First-principles data

Compound & Space group & System & Theory & Result \\
\hline
Gd2WO6 & P212121 & at 300 K & r²SCAN & phononic part of the thermal conductivity for heat flow along the crystallographic a axis 3.0 W/(m K); κ$_{ph}$ ∥ b 3.2 W/(m K); lattice thermal conductivity along the c axis 3.2 W/(m K) \\
zinc beryllium selenide ZnBeSe$_2$ & #33 & calculated at 600 K & r²SCAN & lattice thermal conductivity κ$_L$ 6.8 W/(m K); lattice thermal conductivity κ$_l$ in the absence of isotopic disorder 7.0 W/(m K); lattice thermal conductivity κ$_L$ for 100 nm grains 3.8 W/(m K); thermal diffusivity α (lattice only) 3.4 mm²/s; isochoric heat capacity Cv 2.02 MJ/(m³ K); heat-capacity-weighted anharmonic linewidth (% of frequency) 1.7 \\